DFT results

Q: What does HSE06 on r2SCAN geometries give for an H atom (neighbours Zn at 1.69 Å (which has 4 O), In at 2.18 Å (5 O); nearest O at 2.27 and 2.44 Å) with the most spin in its sphere at interstitial H (charge 0; as H on metal; nearest metals Zn at 1.7 Å, In at 2.2 Å, Zn at 2.5 Å, Ga at 2.8 Å and In at 3.1 Å) in amorphous InGaZnO4 of low density (5.24 g/cm³) (remark: a learned potential made the glass; the structure isn't a minimum in HSE06; this form is never the stable one in HSE06)?
A: The s-orbital spin population in the atom's PAW sphere is 0.214 electrons.